First-principles data

At the PET-OMAD-S (machine-learned potential) level, Ir2CuAl4 (R-3m) (+0.75% [1-100]/[11-20] shear strain) shows a strain-induced change in total energy of 0.176 meV per atom and a stress in shear of 0.519 GPa.

According to r2SCAN meta-GGA, ordered Al1.5Ga0.5CO (Fmm2) (+1.6% uniaxial deformation along [010], cell otherwise fixed) has a strain-induced change in total energy of 2.604 meV per atom and a uniaxial stress (tension positive) of 4.476 GPa.

According to GFN1-xTB (tight binding), 3R-WS2 (R3m) (ε_[1-100] = -0.8%, uniaxial) (remark: doubtful: it relaxed to a cell whose proportions differ from the given one's by over 8%) has a strain-induced change in total energy of 0.674 meV per atom and a uniaxial stress (tension positive) of -1.614 GPa.

According to HSE06 hybrid DFT, Sb3Se2 (R-3m) (-2.4% biaxial strain in the (0001) plane) (remark: doubtful) has a strain-induced change in total energy of 6.698 meV per atom.

At the DFT-LDA level, spinel Mg2GeO4 (ε_biax = +2% in the (001) plane) shows a strain-induced change in total energy of 7.233 meV per atom and a mean in-plane stress σ∥ (positive = tensile) of 5.837 GPa.

According to MACE-MPA-0 (machine-learned potential), Cd2GeSe4 (I-42m) (+2.4% biaxial strain in the (001) plane) has a strain-induced change in total energy of 2.251 meV per atom and a mean in-plane stress σ∥ (positive = tensile) of 0.492 GPa.

According to PET-OMAD-S (machine-learned potential), ordered In0.5Al2.5N2As (R3) (ε_biax = +2.4% in the (0001) plane) has a strain-induced change in total energy of 12.64 meV per atom and a mean in-plane stress σ∥ (positive = tensile) of 5.262 GPa.

At the N12 level, MgHg4STe4 (I-4m2) (+0.75% biaxial strain in the (001) plane) shows a strain-induced change in total energy of 0.399 meV per atom and a mean in-plane stress σ∥ (positive = tensile) of 0.292 GPa.

According to r2SCAN+D3(BJ), Sr2PtH4 (I4/mmm) (ε_biax = +2% in the (001) plane) has a strain-induced change in total energy of 3.476 meV per atom and a mean in-plane stress σ∥ (positive = tensile) of 1.886 GPa.

At the PET-OMAD-S (machine-learned potential) level, AuSiAs (R3m) (+3% uniaxial strain along [11-20]) shows a strain-induced change in total energy of 4.518 meV per atom and a uniaxial stress (tension positive) of 2.082 GPa.

At the DFT (PBEsol) level, BaAlGaSe4 (Ama2) (ε_[001] = -3%, uniaxial) shows a strain-induced change in total energy of 5.532 meV per atom and a uniaxial stress (tension positive) of -2.084 GPa.

According to r2SCAN meta-GGA, Pb3CdTe4 (Pmmm) (+2% equibiaxial strain in (001), other strain components zero) has a strain-induced change in total energy of 8.148 meV per atom and a mean in-plane stress σ∥ (positive = tensile) of 1.873 GPa.

According to DFT (PBEsol), chalcopyrite CdSnAs2 (I-42d) (+0.8% biaxial strain in the (110) plane) has a strain-induced change in total energy of 1.114 meV per atom and a mean in-plane stress σ∥ (positive = tensile) of 0.790 GPa.

At the DFT-LDA level, ordered Cd0.75Zn0.25S0.75Te0.25 (Pm) (+1% equibiaxial strain in (010), other strain components zero) shows a strain-induced change in total energy of 2.200 meV per atom and a mean in-plane stress σ∥ (positive = tensile) of 1.364 GPa.

According to DFT-LDA, cinnabar-type CdTe (P3121) (+0.5% uniaxial strain along [1-100]) has a strain-induced change in total energy of -4.950 meV per atom and a uniaxial stress (tension positive) of 0.199 GPa.

According to r2SCAN+SOC, InGeGaTe3 (I4mm) (+1% biaxial strain in the (100) plane) has a strain-induced change in total energy of 0.992 meV per atom and a mean in-plane stress σ∥ (positive = tensile) of 0.589 GPa.